DFT results

Task: estimate the AM05 result for Ba1 O6 Ru2 Sr1 (space group Fm-3m) (-4.5% biaxial strain in (001), no Poisson relaxation) (remark: doubtful).
Answer: largest on-site spin moment 0.000 μ_B

Q: What does GFN1-xTB (tight binding) give for Al1 Ga2 P3 (space group P3m1)?
A: The volume is 22.1 Å³/atom.

Q: What does HSE06 give for S4 Sn1 Ti1 (space group P-3m1)?
A: The calculated minimum vertical band gap is 1.359 eV.

Q: What does MEAM (force field) give for B2 PtAl (-0.75% isotropic strain within the (001) plane)?
A: The energy relative to the unstrained structure is 0.988 meV atom⁻¹ and the mean in-plane stress (negative in compression) is -1.601 GPa.

Task: estimate the LDA result for a sheet of MgZnPI (+1% uniaxial strain in its plane, at right angles to a shortest lattice vector).
Answer: average nearest-neighbor distance ⟨d_NN⟩ 2.469 angstrom, thickness d from the bottommost to the topmost atom 4.041 angstrom, minimum first-shell coordination distance d_min of I 2.847 angstrom, maximum first-shell bond length around iodine 2.852 angstrom and in-plane strain perpendicular to the loading direction -0.370 %

Task: estimate the PBEsol result for Cd1 P4 S1 Ti4 (space group I4/mmm).
Answer: bulk elastic modulus 85 GPa

Q: What does MACE-MPA-0 (machine-learned potential) give for Co2 Pd1 Ru1 Si8 (space group P4/mmm)?
A: The volume is 14.2 Å³/atom.

Task: estimate the PBEsol result for Mg1 Te3 Zn2 (space group Imm2).
Answer: lowest zone-center optical phonon frequency (negative if imaginary) 48.73 cm^-1, mean electronic dielectric constant ε_∞ 7.719 and polarization-averaged long-wavelength refractive index 2.778

Task: estimate the LDA result for S3 Se1 V1 W1 (space group P3m1).
Answer: density of states within about 0.4 eV of the Fermi energy 0.352 states/eV per atom, spin polarization P close to the Fermi level -8.51 % and largest on-site spin moment 0.690 μ_B

Q: What does PBE give for O6 Pb2 Sn1 Ti1 (space group I4mm) (remark: doubtful: it includes the strain energy of another functional's geometry)?
A: The ΔE_f is -1.83 eV atom⁻¹.

Q: What does PBE give for a 2D slab of tantalum dioxide?
A: The average nearest-neighbor distance ⟨d_NN⟩ is 2.088 angstrom, the thickness d from the bottommost to the topmost atom is 2.369 angstrom, the a is 2.978 angstrom and the Ta-site bond length averaged over the 6 nearest neighbours is 2.088 angstrom.

Task: estimate the PET-MAD-S 1.6 (machine-learned potential) result for Bi1 La2 Pd2 (space group P4/mbm).
Answer: Hill shear modulus 24.63 GPa, polycrystalline Young's modulus (Hill) 65.39 GPa, stiffness matrix element C11 95.95 GPa, stiffness matrix element C12 43.07 GPa, stiffness matrix element C13 46.74 GPa and stiffness matrix element C33 105.6 GPa

Q: What does r2SCAN give for FeNbAs2Cl2 (space group P-6m2) (spins alternating (10-10) planes)?
A: The density of states within about 0.4 eV of the Fermi energy is 0.394 states/eV per atom and the largest on-site spin moment is 2.134 μ_B.

Q: What does PBE give for Al3As2Sb (space group P3m1) (+3% shear strain between [11-20] and [1-100])?
A: The hole eff. mass (directional harmonic avg.) is 0.219 m₀, the energy relative to the unstrained structure is 2.820 meV atom⁻¹ and the τ is 1.167 GPa.

Q: What does PBE+D3 give for Al4 N3 P1 (space group P3m1)?
A: The volume is 12.6 Å³/atom.

Task: estimate the PET-OMAD-S (machine-learned potential) result for Al1 As1 Ga1 Sb1 (space group P3m1).
Answer: bulk elastic modulus 54 GPa